Computed values

fluorite CdF2 (#225), -1.5% [111] uniaxial strain | PBEsol+D3 | strain energy Es: 0.757 meV per atom | stress along the uniaxial loading direction (positive for tension): -1.241 GPa
Ba2CdTeO6 (#148), +3.6% equibiaxial strain in (0001), other strain components zero | GGA-PBEsol | strain energy Es: 29.02 meV per atom | ⟨σ∥⟩ (tension positive): 8.117 GPa
BaSrPb4Te6 (#12), -3.6% strain along [010], no Poisson relaxation | GGA-PBEsol | strain energy Es: 10.56 meV per atom | stress along the uniaxial loading direction (positive for tension): -2.745 GPa
CuAu-ordered CuInS2 (#115), (001) in-plane biaxial strain of -0.5% | LDA | strain energy Es: 0.273 meV per atom | ⟨σ∥⟩ (tension positive): -0.431 GPa
Y6WO12 (R-3), +3% biaxial strain in the (11-20) plane | GGA-PBEsol | strain energy Es: 17.47 meV per atom | ⟨σ∥⟩ (tension positive): 6.695 GPa
Ga2Al4N3As3 (#8), +0.8% [100] uniaxial strain | HISS | strain energy Es: 0.304 meV per atom | stress along the uniaxial loading direction (positive for tension): 0.855 GPa
ordered In0.75Ga0.25As (#115), +1.5% equibiaxial strain in (110), other strain components zero | BEEF-vdW | strain energy Es: 3.956 meV per atom | ⟨σ∥⟩ (tension positive): 1.476 GPa
CdSiBi2 (#122), +1% [100] uniaxial strain | PET-OMat-S (machine-learned potential) | strain energy Es: 0.258 meV per atom | stress along the uniaxial loading direction (positive for tension): 0.219 GPa